Calculated properties

[PBEsol] HfVW2Si4 [Pmm2]: E_f = -0.25 eV/atom